{"formula": "4H-SiC", "sg": "P63mc", "case": "F on C's site next to a vacancy of C, on the quasi-cubic site of C and the quasi-cubic site of C, net spin 1 μB at charge +2 and 0 μB at charge +1, in a metastable form at charge +1", "xc": "DD-r2SCAN", "mass-weighted displacement ΔQ between the charge states (+2/+1) [amu^½ Å]": 1.28, "largest displacement of an atom between the charge states (+2/+1) [Å]": 0.19}